DFT results

Crystal; Space group; System; Method; Remark; Result
beta-Ga2O3; C2/m; Ge on Ga's site next to interstitial O, charge -1, on the Ga site with 4 O at 1.84 to 1.87 Å, atom: O with 1 Ge at 1.81 Å, 2 Ga at 1.92 to 2.04 Å and 2 O at 2.30 to 2.33 Å, part of the defect; HSE06 ΔSCF on r2SCAN geometries; such values missed their lab check; O 1s binding energy minus its site-averaged value in the defect-free lattice -1.92 eV
the 180° domain wall on (21-30) in wurtzite SiC; -; an IDB* with a kink every 2½ cells, whose step moves those kinks, at -4% biaxial strain across the polar axis; HSE06 on r2SCAN+rVV10 geometries; "not checked against measurements; small changes of the gap are unreliable"; "theoretical band-gap energy (of a single domain, on the supercell's k-mesh) 2.65 eV; theoretical band-gap energy (with the walls, on the supercell's k-mesh) 2.83 eV; ΔEv (relative to single domain) -0.05 eV; conduction-band edge shift relative to a single domain 0.13 eV"
the gas-phase dissociative ionization e⁻ + WHF5 → WF5⁺ + H + 2 e⁻; -; -; PBE0-D3(BJ)//ωB97X-D3(BJ); not checked against measurements; thermochemical threshold at 0 K 10.97 eV
bare Ir(111) slab; -; "C atom (bonded to H, 2 C and Mg; one of 4 alike) of intact adsorbed MgCp2, adsorbate coverage of 0.98 per nm²"; r2SCAN ΔSCF on r2SCAN+rVV10 geometries; "not checked against measurements; partly dissociated, with a bond stretched by over 18%"; initial-state part of the C 1s shift (relative to C bonded to H, 2 C and Mg in gaseous MgCp2, after adding the adsorbate-free surface's work function) 2.02 eV
a-InGaZnO4 at a low density of 5.24 g/cm³; -; "O atom (bonded to 1 In and 2 Ga; 3.04 Å from the defect) at interstitial H (charge -1; as a hydroxyl; nearest metals Ga at 2.5 Å, Zn at 2.5 Å, In at 2.7 Å, Zn at 3.0 Å and In at 3.1 Å)"; r2SCAN meta-GGA; "such values missed their lab check; a learned potential made the glass; it may ionize in a larger cell; metals trap two of the electrons, and in HSE06 such forms are almost never as stable as charge +1; includes a lasting rearrangement of the glass"; "¹⁷O quadrupolar coupling constant C_Q 5.46 MHz; EFG asymmetry parameter η 0.42"
RuI(CO)4⁺ → Ru(CO)4⁺ + I (gas phase); -; -; ωB97M-V//ωB97X-D3(BJ); "not checked against measurements; far from the other functionals"; 0 K dissociation energy 1.63 eV
interstitial O in a stack of amorphous HfO2 between TaN(001) electrodes; -; 6.6 Å from the electrode's outer plane at interface 1, in the amorphous HfO2, 8.0×10¹³ per cm²; LAK; "one site in one model; the defect moves or rebonds away from this site"; "change in the electrode's Bader electron count caused by the defect -0.49; Q_Bader(O) -1.35 e"
the reaction Ru(C2H5)(CO)* → Ru(C2H5)* + CO* on Ru(10-11); -; -; RPBE//rev-vdW-DF2; this method puts whole depositions too far uphill; reaction energy at infinite separation of the adsorbed species -0.51 eV